DFT results

Q: What does r2SCAN+rVV10 with HSE06 band edges give for Bi-site Sn (Sn<sub>Bi</sub>) in orthorhombic InBiBa<sub>2</sub>Se<sub>5</sub> (Cmc2<sub>1</sub>, #36)?
A: The (+/0) level relative to the valence band maximum is 0.95 eV, the (+/0) level's depth below the conduction band minimum is 0.83 eV, the (0/-) level relative to the valence band maximum is 0.98 eV and the (0/-) level's depth below the conduction band minimum is 0.80 eV.

Q: What does r2SCAN give for the (130) surface of Zr3GaO (Cmcm) (ending in Ga over Zr)?
A: The tensile surface stress τ averaged over in-plane directions is 2.1 N/m.

Task: estimate the r2SCAN+rVV10 result for trigonal MoWSe<sub>4</sub>(0001) (P-3m1, #164) (Se-terminated, with W, Se, Se and Mo beneath, from the bulk band edges).
Answer: electron affinity (EA) 4.09 eV

Task: estimate the r2SCAN with HSE06 band edges result for O-site C (C<sub>O</sub>) in orthorhombic Si<sub>2</sub>ON<sub>2</sub> (Cmc2<sub>1</sub>, #36).
Answer: (2+/+) level relative to the valence band maximum 0.47 eV, (2+/+) level's depth below the conduction band minimum 6.14 eV, (+/0) level relative to the valence band maximum 0.52 eV, (+/0) level's depth below the conduction band minimum 6.08 eV, (0/-) level relative to the valence band maximum 3.47 eV and (0/-) level's depth below the conduction band minimum 3.14 eV

Task: estimate the r2SCAN result for tetragonal Al<sub>2</sub>IrRhFe<sub>2</sub>Ti<sub>2</sub>(101) (P-4m2, #115) (terminated by 2 Ti, with RhIr beneath, from the bulk band edges).
Answer: electron affinity (EA) 2.83 eV

Task: estimate the r2SCAN result for monoclinic Ca<sub>2</sub>Si<sub>5</sub>N<sub>8</sub>(001) (Cc, #9) (Si-terminated, with CaN beneath and, on the other side, Si-terminated, with 2 N beneath).
Answer: average surface energy 2.19 J m⁻² and mean tensile surface stress averaged over in-plane directions 1.4 N/m

Q: What does r2SCAN with HSE06 band edges give for a vacant Sr site (Va<sub>Sr</sub>) in monoclinic SrCF (C2/m, #12) (remark: further charges may be stable)?
A: The (0/2-) level relative to the valence band maximum is 3.85 eV and the (0/2-) level's depth below the conduction band minimum is 1.17 eV.

Q: What does r2SCAN give for orthorhombic PdCoZnO<sub>4</sub>(101) (Imma, #74) (terminated by a half-occupied layer of Co, with Zn beneath, from the bulk band edges)?
A: The ionization potential is 4.41 eV.

Q: What does r2SCAN with HSE06 band edges give for antisite Mg on the vanadium sublattice (Mg<sub>V</sub>) in orthorhombic VMg<sub>2</sub>N<sub>3</sub> (Cmc2<sub>1</sub>, #36) (optimal growth conditions for forming the defect) (remark: further charges may be stable)?
A: The formation energy ΔE<sub>f</sub> with the Fermi level at the center of the bandgap is 4.54 eV.

Q: What does r2SCAN give for orthorhombic Au<sub>3</sub>PtLa<sub>4</sub>(010) (Pmm2, #25) (La<sub>2</sub>PtAu-terminated, with La<sub>2</sub>Au<sub>2</sub> beneath)?
A: The vacuum work function is 2.92 eV.

Q: What does r2SCAN give for tetragonal Ga<sub>4</sub>RhNi<sub>3</sub>Y<sub>2</sub>(001) (P-4m2, #115) (Ni-terminated, with 2 Ga beneath and, on the other side, Y-terminated, with Ga beneath)?
A: The average surface energy is 1.75 J m⁻² and the mean tensile surface stress averaged over in-plane directions is 0.6 N/m.

Task: estimate the HSE06 result for the (010) surface of NdP3O9 (C2221) (ending in 2 O over 2 P, from the bulk band edges) (remark: 4f levels left out).
Answer: ionization potential 11.36 eV

Q: What does r2SCAN+rVV10 give for rhombohedral ZrHf<sub>3</sub>Se<sub>8</sub> (R-3m, #166)?
A: The formation energy per atom is -1.54 eV per atom.

Task: estimate the r2SCAN result for monoclinic Zn<sub>3</sub>Ni<sub>2</sub>Ca<sub>4</sub>(010) (C2/m, #12) (Zn3Ni2Ca4-terminated, with Zn3Ni2Ca4 beneath).
Answer: vacuum work function 3.00 eV

Q: What does r2SCAN+rVV10 with HSE06 band edges give for W-site Mo (Mo<sub>W</sub>) in 3R-WSe<sub>2</sub> (optimal growth conditions for forming the defect) (remark: further charges may be stable)?
A: The charge-state 0 formation energy (E<sub>F</sub> at the VB maximum) is 0.01 eV.

Task: estimate the r2SCAN with HSE06 band edges result for Ga-site Y (Y<sub>Ga</sub>) in GaN (optimal growth conditions for forming the defect).
Answer: formation energy ΔE<sub>f</sub> with the Fermi level at the center of the bandgap 1.69 eV

Q: What does r2SCAN give for a neutral vacant Zn site (Va<sub>Zn</sub>) in rhombohedral Sc<sub>2</sub>Zn<sub>2</sub>O<sub>5</sub> (R3m, #160) (3a site (0, 0, 0), Zn-rich conditions)?
A: The defect formation energy is 6.29 eV.

Q: What does HSE06 give for Al-site Si (Si<sub>Al</sub>) in tetragonal AlGaAg<sub>2</sub>Se<sub>4</sub> (I-4, #82)?
A: The (+/0) level relative to the valence band maximum is 1.86 eV and the (+/0) level's depth below the conduction band minimum is 0.02 eV.

Task: estimate the HSE06 result for the vacancy-Y pair (Va<sub>Ca</sub>–Y<sub>Ca</sub>) in fluorite CaF<sub>2</sub>.
Answer: binding energy E<sub>b</sub> for Y<sub>Ca</sub><sup>•</sup> + Va<sub>Ca</sub>′ -> (Y<sub>Ca</sub>-Va<sub>Ca</sub>)<sup>×</sup> (positive = bound) 0.74 eV and binding energy E<sub>b</sub> for Y<sub>Ca</sub><sup>•</sup> + Va<sub>Ca</sub>′′ -> (Y<sub>Ca</sub>-Va<sub>Ca</sub>)′ (positive = bound) 1.05 eV

Q: What does r2SCAN+rVV10 give for monoclinic GdPSeS<sub>3</sub> (P2<sub>1</sub>/m, #11)?
A: The energy above the hull (EAH) is 11 meV per atom, the cohesion energy is 4.45 eV per atom and the calculated density is 4.19 g cm⁻³.

Q: What does r2SCAN give for the vacancy-N pair (Va<sub>Ga</sub>–N<sub>O</sub>) in monoclinic Ga<sub>2</sub>O<sub>3</sub> (remark: N_O–v_Ga can rearrange into a lower defect; v_Ga(+1) can rearrange into a lower defect; the host may rearrange around v_Ga(+1); v_Ga can rearrange into a lower defect)?
A: The binding energy E<sub>b</sub> for N<sub>O</sub><sup>•••</sup> + Va<sub>Ga</sub><sup>•</sup> -> (N<sub>O</sub>-Va<sub>Ga</sub>)<sup>••••</sup> (positive = bound) is 6.73 eV and the binding energy E<sub>b</sub> for N<sub>O</sub><sup>••</sup> + Va<sub>Ga</sub><sup>•</sup> -> (N<sub>O</sub>-Va<sub>Ga</sub>)<sup>•••</sup> (positive = bound) is 5.82 eV.

Task: estimate the r2SCAN+U result for monoclinic Co<sub>3</sub>FeP<sub>4</sub>O<sub>16</sub>(010) (Pm, #6) (terminated by 2 O, with CoFeP<sub>2</sub>O<sub>4</sub> beneath, from the bulk band edges).
Answer: electron affinity (EA) 7.31 eV

Task: estimate the r2SCAN with HSE06 band edges result for Ba-site La (La<sub>Ba</sub>) in tetragonal CuBaSeF (P4/nmm, #129) (remark: further charges may be stable).
Answer: number of unpaired electrons in the +1 charge state 0.00 and number of unpaired electrons in the 0 charge state 1

Q: What does HSE06 give for Bi-site Pb (Pb<sub>Bi</sub>) in orthorhombic Bi<sub>2</sub>Se<sub>3</sub> (Pnma, #62) (on the 4c site with fractional coordinates (0.01, 0.25, 0.17))?
A: The (+/-) level relative to the valence band maximum is 0.52 eV and the (+/-) level's depth below the conduction band minimum is 1.01 eV.

Task: estimate the r2SCAN result for tetragonal Pd<sub>4</sub>Ti<sub>2</sub>HfSb<sub>4</sub>(110) (I-42m, #121) (HfPd<sub>2</sub>Sb<sub>2</sub>-terminated, with Pd beneath, from the bulk band edges).
Answer: ionization potential 4.72 eV

Q: What does HSE06 give for the vacancy-Cl pair (Va<sub>Cd</sub>–Cl<sub>Te</sub>) in CdTe?
A: The magnetic moment (q = +1) is 0 Bohr magnetons and the magnetic moment (q = -1) is 0 Bohr magnetons.

Q: What does r2SCAN give for hexagonal RhY<sub>2</sub>Si<sub>3</sub>(10-11) (P6<sub>3</sub>/mmc, #194) (terminated by 3 Si, with Rh and 4 Y beneath)?
A: The vacuum work function is 3.80 eV.

Q: What does r2SCAN give for a neutral vacant N site (Va<sub>N</sub>) in rhombohedral Ti<sub>4</sub>C<sub>3</sub>N (R-3m, #166) (N-rich limit)?
A: The defect formation energy is 2.73 eV.

Task: estimate the HSE06 result for tetragonal V<sub>2</sub>YLaO<sub>8</sub>(110) (I-4m2, #119) (terminated by 2 O, with LaV beneath, from the bulk band edges).
Answer: ionization potential 8.23 eV

Task: estimate the r2SCAN result for monoclinic MgBi<sub>2</sub>O<sub>4</sub>(001) (C2/m, #12) (O-terminated, with Bi beneath).
Answer: surface energy σ 0.25 J m⁻²

Task: estimate the HSE06 result for Li in an interstitial position (Li<sub>i</sub>) in monoclinic PdSO<sub>4</sub> (C2/c, #15) (remark: further charges may be stable).
Answer: (+/0) level relative to the valence band maximum 2.04 eV and (+/0) level's depth below the conduction band minimum 1.11 eV

Task: estimate the r2SCAN with HSE06 band edges result for the Mg self-interstitial (Mg<sub>i</sub>) in tetragonal Mg<sub>5</sub>SeS<sub>4</sub> (I4/mmm, #139) (remark: further charges may be stable).
Answer: number of unpaired electrons in the +2 charge state 0.00 and number of unpaired electrons in the +1 charge state 1